Simulation summary

crystal & case & theory & remark & result \\
\hline
non-crystalline InGaZnO$_4$ & O atom (neighbours Ga at 1.83 Å (which has 4 O), Zn at 1.89 Å (4 O), Zn at 2.20 Å (4 O), In at 2.30 Å (6 O); 2.82 Å from the defect) at an O vacancy holding two H (charge +1; as two H on metals; the missing O was bonded to 1 Ga and 2 Zn; nearest metals Zn at 1.7 Å, Zn at 2.6 Å, Ga at 3.5 Å, Zn at 3.5 Å and Zn at 3.5 Å) & LAK on r²SCAN geometries & a learned potential made the glass; this form is never the stable one in HSE06 & s-orbital spin population in the atom's PAW sphere 0.003 electrons; p contribution to the atom's net spin in its projector augmented-wave (PAW) sphere 0.040 electrons \\
amorphous ternary oxide containing gallium and zinc in a mole ratio of 1 to 2 & Zn atom (neighbours O at 1.86, 1.93 and 1.94 Å; nearest metal Ga at 2.84 Å; 2.45 Å from the defect) at an O vacancy (charge +1; the missing O was bonded to 4 Zn; nearest metals Zn at 1.8 Å, Zn at 2.4 Å, Zn at 2.5 Å, Zn at 2.5 Å and Ga at 3.2 Å) & HSE06 on r²SCAN geometries & a learned potential made the glass; this form is never the stable one in HSE06 & s-orbital spin population in the atom's PAW sphere 0.006 electrons; p contribution to the atom's net spin in its projector augmented-wave (PAW) sphere 0.008 electrons; spin-up minus spin-down d occupation in the atom's PAW sphere 0.004 electrons \\
amorphous oxide with a metal composition of In:Ga:Zn = 1:1:2 & In atom (neighbours O at 2.10, 2.16, 2.18, 2.19, 2.20 and 2.34 Å; nearest metal Zn at 3.11 Å; 3.91 Å from the defect) at interstitial H (charge 0; as H on metal; nearest metals Zn at 1.7 Å, In at 1.8 Å, Zn at 2.7 Å, Ga at 3.3 Å and In at 3.4 Å) & DFT (r2SCAN) & a learned potential made the glass; the structure isn't a minimum in HSE06; this form is never the stable one in HSE06 & s-orbital spin population in the atom's PAW sphere -0.004 electrons; p contribution to the atom's net spin in its projector augmented-wave (PAW) sphere -0.003 electrons; spin-up minus spin-down d occupation in the atom's PAW sphere 0.003 electrons \\
amorphous ternary oxide containing indium and gallium in a mole ratio of 1 to 2 & In atom (neighbours O at 2.07, 2.09, 2.11, 2.18 and 2.44 Å; nearest metal Ga at 3.12 Å; 2.35 Å from the defect) at an O vacancy (charge +1; the missing O was bonded to 2 In and 1 Ga; nearest metals Ga at 1.7 Å, In at 2.0 Å, In at 2.3 Å, Ga at 3.4 Å and Ga at 3.4 Å) & HSE06 on r²SCAN geometries & a learned potential made the glass; this form is never the stable one in HSE06 & s-orbital spin population in the atom's PAW sphere 0.004 electrons; p contribution to the atom's net spin in its projector augmented-wave (PAW) sphere 0.002 electrons; spin-up minus spin-down d occupation in the atom's PAW sphere 0.002 electrons \\
amorphous oxide with a metal composition of In:Ga:Zn = 2:1:1 & Ga atom (neighbours O at 1.84, 1.86 and 1.95 Å; nearest metal Zn at 2.83 Å; 1.81 Å from the defect) with the most spin in its sphere at an O vacancy (charge +1; the missing O was bonded to 1 Ga and 2 Zn; nearest metals Ga at 1.8 Å, Zn at 2.0 Å, Zn at 2.8 Å, Zn at 3.0 Å and Zn at 3.3 Å) & DFT (r2SCAN) & a learned potential made the glass; this form is never the stable one in HSE06 & s-orbital spin population in the atom's PAW sphere 0.116 electrons; p contribution to the atom's net spin in its projector augmented-wave (PAW) sphere 0.121 electrons; spin-up minus spin-down d occupation in the atom's PAW sphere 0.004 electrons \\
amorphous ternary oxide containing gallium and zinc in a mole ratio of 1 to 1 & Ga atom (neighbours O at 1.84, 1.84, 1.86 and 1.89 Å; nearest metal Ga at 3.04 Å; 4.73 Å from the defect) at an O vacancy (charge +1; the missing O was bonded to 2 Ga and 1 Zn; nearest metals Ga at 1.9 Å, Ga at 1.9 Å, Ga at 3.5 Å, Ga at 3.6 Å and Zn at 3.6 Å) & DFT (r2SCAN) & a learned potential made the glass; the structure isn't a minimum in HSE06; this form is never the stable one in HSE06 & s-orbital spin population in the atom's PAW sphere 0.003 electrons; p contribution to the atom's net spin in its projector augmented-wave (PAW) sphere 0.004 electrons; spin-up minus spin-down d occupation in the atom's PAW sphere 0.002 electrons \\
amorphous ternary oxide containing gallium and zinc in a mole ratio of 2 to 1 & H atom (neighbours Ga at 1.60 Å (which has 3 O), Zn at 1.92 Å (3 O); nearest O at 2.68 and 2.74 Å) at an O vacancy holding two H (charge +1; as two H on metals; the missing O was bonded to 2 Ga and 2 Zn; nearest metals Ga at 2.2 Å, Zn at 2.4 Å, Ga at 2.4 Å, Zn at 2.6 Å and Ga at 3.6 Å) & DFT (r2SCAN) & a learned potential made the glass; this form is never the stable one in HSE06 & s-orbital spin population in the atom's PAW sphere 0.000 electrons \\
amorphous ternary oxide containing indium and gallium in a mole ratio of 1 to 1 & In atom (neighbours O at 2.12, 2.13, 2.14, 2.15 and 2.31 Å; nearest metal In at 3.43 Å; 4.74 Å from the defect) at an O vacancy (charge +1; the missing O was bonded to 1 In and 2 Ga; nearest metals In at 1.5 Å, Ga at 1.8 Å, Ga at 3.5 Å, Ga at 3.5 Å and In at 3.5 Å) & DFT (r2SCAN) & a learned potential made the glass; this form is never the stable one in HSE06 & s-orbital spin population in the atom's PAW sphere 0.002 electrons; p contribution to the atom's net spin in its projector augmented-wave (PAW) sphere 0.001 electrons; spin-up minus spin-down d occupation in the atom's PAW sphere 0.001 electrons \\
amorphous In-Ga-Zn oxide (In:Ga:Zn = 1:2:1) & O atom (neighbours Zn at 2.06 Å (which has 4 O), Zn at 2.06 Å (4 O), In at 2.17 Å (5 O), In at 2.19 Å (5 O); 2.94 Å from the defect) at an O vacancy holding one H (charge 0; as H on metal; the missing O was bonded to 3 In and 1 Ga; nearest metals Ga at 2.2 Å, In at 2.4 Å, In at 2.5 Å, In at 2.6 Å and Zn at 3.1 Å) & LAK on r²SCAN geometries & a learned potential made the glass; it may ionize in a larger cell; this form is never the stable one in HSE06 & s-orbital spin population in the atom's PAW sphere 0.011 electrons; p contribution to the atom's net spin in its projector augmented-wave (PAW) sphere 0.082 electrons \\
amorphous oxide with a metal composition of In:Ga:Zn = 2:3:1 & In atom (neighbours O at 2.11, 2.11, 2.13, 2.21, 2.24 and 2.39 Å; nearest metal Ga at 2.87 Å; 4.83 Å from the defect) at an O vacancy (charge +1; the missing O was bonded to 2 In and 2 Ga; nearest metals In at 2.0 Å, In at 2.4 Å, Ga at 2.4 Å, Ga at 2.7 Å and Zn at 3.1 Å) & HSE06 on r²SCAN geometries & a learned potential made the glass; it may ionize in a larger cell; this form is never the stable one in HSE06 & s-orbital spin population in the atom's PAW sphere 0.003 electrons; p contribution to the atom's net spin in its projector augmented-wave (PAW) sphere 0.001 electrons; spin-up minus spin-down d occupation in the atom's PAW sphere 0.000 electrons \\
amorphous Ga-Zn oxide (Ga:Zn = 5:1) & Ga atom (neighbours O at 1.79, 1.85, 1.85 and 2.13 Å; nearest metal Ga at 2.82 Å; 2.05 Å from the defect) at an O vacancy (charge +1; the missing O was bonded to 2 Ga and 2 Zn; nearest metals Ga at 2.0 Å, Ga at 2.1 Å, Zn at 2.5 Å, Zn at 2.7 Å and Ga at 3.1 Å) & HSE06 on r²SCAN geometries & a learned potential made the glass; this form is never the stable one in HSE06 & s-orbital spin population in the atom's PAW sphere 0.005 electrons; p contribution to the atom's net spin in its projector augmented-wave (PAW) sphere 0.003 electrons; spin-up minus spin-down d occupation in the atom's PAW sphere 0.001 electrons \\
amorphous ternary oxide containing indium and zinc in a mole ratio of 1 to 2 & O atom (neighbours Zn at 1.93 Å (which has 4 O), Zn at 1.93 Å (3 O), Zn at 1.95 Å (4 O), Zn at 2.06 Å (4 O); 3.12 Å from the defect) at an O vacancy (charge +1; the missing O was bonded to 1 In and 2 Zn; nearest metals Zn at 1.9 Å, Zn at 1.9 Å, In at 2.1 Å, Zn at 3.3 Å and Zn at 3.4 Å) & DFT (r2SCAN) & a learned potential made the glass; this form is never the stable one in HSE06 & s-orbital spin population in the atom's PAW sphere 0.003 electrons; p contribution to the atom's net spin in its projector augmented-wave (PAW) sphere 0.050 electrons \\
amorphous ternary oxide containing gallium and zinc in a mole ratio of 1 to 5 & Ga atom (neighbours O at 1.84, 1.93, 1.94, 1.98 and 2.11 Å; nearest metal Zn at 2.91 Å; 4.17 Å from the defect) at interstitial H (charge 0; as H on metal; nearest metals Zn at 1.7 Å, Zn at 1.8 Å, Zn at 3.0 Å, Zn at 3.1 Å and Zn at 3.3 Å) & HSE06 on r²SCAN geometries & a learned potential made the glass; this form is never the stable one in HSE06 & s-orbital spin population in the atom's PAW sphere -0.001 electrons; p contribution to the atom's net spin in its projector augmented-wave (PAW) sphere 0.000 electrons; spin-up minus spin-down d occupation in the atom's PAW sphere 0.001 electrons \\
amorphous In-Ga-Zn oxide (In:Ga:Zn = 4:2:3) & In atom (neighbours O at 2.06, 2.10, 2.11, 2.13 and 2.20 Å; nearest metal In at 3.13 Å; 5.08 Å from the defect) at an O vacancy (charge +1; the missing O was bonded to 1 In, 1 Ga and 1 Zn; nearest metals Ga at 1.9 Å, Zn at 2.3 Å, In at 2.6 Å, Zn at 3.0 Å and In at 3.5 Å) & LAK on r²SCAN geometries & a learned potential made the glass; it may ionize in a larger cell; this form is never the stable one in HSE06 & s-orbital spin population in the atom's PAW sphere 0.002 electrons; p contribution to the atom's net spin in its projector augmented-wave (PAW) sphere 0.001 electrons; spin-up minus spin-down d occupation in the atom's PAW sphere 0.000 electrons \\
amorphous In-Zn oxide (In:Zn = 1:3) & O atom (neighbours Zn at 1.94 Å (which has 3 O), Zn at 2.07 Å (4 O), In at 2.12 Å (5 O), In at 2.22 Å (6 O); 2.93 Å from the defect) at an O vacancy (charge +1; the missing O was bonded to 1 In and 3 Zn; nearest metals Zn at 1.8 Å, Zn at 2.0 Å, Zn at 2.4 Å, In at 2.6 Å and Zn at 3.1 Å) & DFT (r2SCAN) & a learned potential made the glass; it may ionize in a larger cell; this form is never the stable one in HSE06 & s-orbital spin population in the atom's PAW sphere 0.005 electrons; p contribution to the atom's net spin in its projector augmented-wave (PAW) sphere 0.031 electrons \\
amorphous oxide with a metal composition of In:Ga:Zn = 2:1:3 & O atom (neighbours Zn at 1.95 Å (which has 4 O), Zn at 2.01 Å (4 O), Zn at 2.08 Å (4 O), Ga at 2.10 Å (4 O); 2.51 Å from the defect) at an O vacancy (charge +1; the missing O was bonded to 2 In, 1 Ga and 1 Zn; nearest metals Ga at 1.8 Å, In at 2.3 Å, In at 2.4 Å, Zn at 2.5 Å and Ga at 3.2 Å) & LAK on r²SCAN geometries & a learned potential made the glass; it may ionize in a larger cell; this form is never the stable one in HSE06 & s-orbital spin population in the atom's PAW sphere 0.006 electrons; p contribution to the atom's net spin in its projector augmented-wave (PAW) sphere 0.034 electrons \\
amorphous oxide with a metal composition of In:Ga:Zn = 1:3:2 & Zn atom (neighbours O at 1.94, 1.98, 2.09 and 2.44 Å; nearest metal In at 2.95 Å; 2.01 Å from the defect) at an O vacancy (charge +1; the missing O was bonded to 1 In, 1 Ga and 1 Zn; nearest metals Ga at 1.7 Å, Zn at 2.0 Å, In at 2.5 Å, Ga at 3.1 Å and In at 3.4 Å) & LAK on r²SCAN geometries & a learned potential made the glass; this form is never the stable one in HSE06 & s-orbital spin population in the atom's PAW sphere 0.023 electrons; p contribution to the atom's net spin in its projector augmented-wave (PAW) sphere 0.036 electrons; spin-up minus spin-down d occupation in the atom's PAW sphere 0.013 electrons \\